Compound, Case, Functional, Remark, "G_rel of the product complex (25 °C, reference: infinitely separated reactants) [kJ mol⁻¹]"
"Ge(GeH3)(OH)2-GeH3 + F⁻ reaction in water (Ge-Ge cleavage, Ge cluster model)", "6 further explicit waters, etchant at 1 mol/L, associative path", r2SCAN-D4/SMD//B3LYP-D4, this method missed its lab check, 29.2
HF2⁻/NH4⁺ attack on the Si–N bond of Si(OSiH3)3–NHSiH3 (SiON cluster model) in water, "3 further explicit waters, etchant at 1 mol/L, its parts already together, associative path", ωB97M-V/C-PCM//B3LYP-D4, this method missed its lab check, -24.6
BN cluster model B(NH2)2–NHB(NH2)2 undergoing B–N bond cleavage by HF2⁻ (aq), "3 further explicit waters, etchant at 1 mol/L, associative path", ωB97M-V/C-PCM//B3LYP-D4, this method missed its lab check, -4.9
the aqueous cleavage of the Si-O bond of Si(OH)F2-OSiH3 (a cluster model of SiO2) by OH⁻, "6 further explicit waters, etchant at 1 mol/L, associative path", r2SCAN-D4/SMD//B3LYP-D4, this method missed its lab check, -38.1
"HF-mediated Si-Si bond rupture of SiH2(NH2)-SiH3 in aqueous solution, a cluster model of SRN (silicon-rich nitride)", "3 further explicit waters, etchant at 1 mol/L, associative path", PBE0-D3(BJ)/SMD//B3LYP-D4, this method missed its lab check, -119.9
water-induced Sc–N bond scission in aqueous Sc(OH)2(H2O)-NHSc(OH)2(H2O) (a molecular model of ScN), "3 further explicit waters, in pure water, hydrolysis", ωB97M-V/C-PCM//B3LYP-D4, "this method missed its lab check; includes the metal's uptake of water; the metal may hold too few waters; forms with a further bridge, which can be much lower, were left out", -147.8
aqueous cleavage of the Si-O bond of Si(OH)3-OSO2OH (a cluster model of SiO2 in sulfuric acid) by H3PO4 with H3O⁺, "3 further explicit waters, etchant at 1 mol/L, its parts already together, associative path", ωB97M-V/SMD//B3LYP-D4, this method missed its lab check, -7.6
the aqueous cleavage of the Ga-N bond of GaCl2(H2O)-NHGa(OH)2(H2O) (a cluster model of GaN) by HF2⁻, "3 further explicit waters, etchant at 1 mol/L, a path on which the metal first binds the new group", ωB97M-V/C-PCM//B3LYP-D4, "this method missed its lab check; includes the metal's uptake of water; the metal may hold too few waters; forms with a further bridge, which can be much lower, were left out", -50.9